DFT results

clean (100) surface of TiN, reaction [C4H9S]* + CCTBA → [C4H9S]Co2(CO)5(C6H10)* + CO (CCTBA = dicobalt hexacarbonyl tert-butylacetylene) at a full inhibitor layer of butanethiol (bound by BuSH → C4H9S* + ½ H2; 5.6 per nm²), cell footprint 1.78 nm², gas pressure set to 10 Pa | transition-state theory on optB88-vdW//r2SCAN+rVV10 (remark: not checked against measurements; from a constrained structure, not a true saddle; the reference layer relaxed to a lower form; with estimated vibrations) | lg of the reactive collision probability at the surface at 250 °C -60.0